Calculated properties

crystal, functional, remark, result
Co(0001) in contact with LaScO₃(100), r²SCAN+rVV10, this method failed a lab check: a work of adhesion's change between two substrates, reversible work per unit area to separate the interface into two free surfaces 1.47 J/m^2; work of adhesion (lesser of the work of separation and twice the metal surface energy) 1.47 J/m^2; wetting angle 115 degrees
HfRu(111) on a Rb₂O(111) substrate, r²SCAN+rVV10, this method failed a lab check: work of separation, work per unit area to separate the interface into two free surfaces 2.01 J/m^2